Simulation summary

DFT-r2SCAN gives rhombohedral Bi1 Cr1 Se2 [R3̄m, #166] (fixed CrBiS₂ cell) a magnetic moment of 0.00 μB/atom.
DFT-PBEsol gives tetragonal Ag2 Cu2 Rh3 [I4mm, #107] a magnetic moment of 0.02 μB/atom.
DFT-HSE06 gives tetragonal Fe1 Ni3 [I4/mmm, #139] a magnetic moment of 1.41 μB/atom. When Fe0.25Ni0.75 (Pm-3m) is measured, the saturation moment per atom is 1.22 μB (single crystal, 300 K, atomically ordered, volume magnetization).
DFT-HSE06 predicts that Co3AgAl4 [P3m1] (on the lattice of Co3CuAl4) has a magnetic moment of 0.64 μB/atom.